Simulation summary

- TiH2 on c-BN(001): r2SCAN with HSE06 band edges (remark: this method failed its lab check) Ec − EF at the interface 2.80 eV, EF − Ev at the interface 2.98 eV
- Hf5Ga3 deposited on gallium nitride (000-1): r2SCAN with HSE06 band edges (remark: this method failed its lab check) Ec − EF at the interface 0.48 eV, EF − Ev at the interface 2.68 eV
- CuAl deposited on InGaP2(001): r2SCAN with HSE06 band edges (remark: this method failed its lab check) Ec − EF at the interface 0.66 eV, EF − Ev at the interface 1.08 eV
- ScFe2 deposited on gallium nitride (000-1): r2SCAN with HSE06 band edges (remark: this method failed its lab check) Ec − EF at the interface 0.34 eV, EF − Ev at the interface 2.81 eV
- YGa deposited on gallium nitride (0001): r2SCAN with HSE06 band edges (remark: this method failed its lab check) Ec − EF at the interface 1.00 eV, EF − Ev at the interface 2.15 eV
- pentamolybdenum trisilicide deposited on gallium antimonide (001): r2SCAN with HSE06 band edges (remark: this method failed its lab check) Ec − EF at the interface 0.39 eV, EF − Ev at the interface 0.15 eV
- niobium-tin deposited on SiGe(001): r2SCAN with HSE06 band edges (remark: this method failed its lab check) Ec − EF at the interface 0.60 eV, EF − Ev at the interface 0.44 eV
- gadolinium diboride deposited on AlGaAs2(001): r2SCAN with HSE06 band edges (remark: this method failed its lab check; 4f levels left out) Ec − EF at the interface 1.18 eV, EF − Ev at the interface 0.56 eV
- I4/mmm In(101) on P63/mmc WSe2(0001): r2SCAN+rVV10 with HSE06 band edges (remark: this method failed a lab check: a barrier's change between two metals on one substrate) Ec − EF at the interface 0.29 eV, EF − Ev at the interface 1.12 eV
- divanadium hydride deposited on gallium nitride (0001): r2SCAN with HSE06 band edges (remark: this method failed its lab check) Ec − EF at the interface 0.97 eV, EF − Ev at the interface 2.18 eV
- hafnium nitride (100)/ML tungsten diselenide junction: r2SCAN+rVV10 with HSE06 band edges (remark: this method failed a lab check: a barrier's change between two contacts, against spectra) Ec − EF at the interface 0.494 eV, EF − Ev at the interface 1.255 eV
- aluminum(111)/Li-terminated lithium aluminate (101) (γ-LiAlO2 structure) interface: r2SCAN+rVV10 with HSE06 band edges Ec − EF at the interface 2.52 eV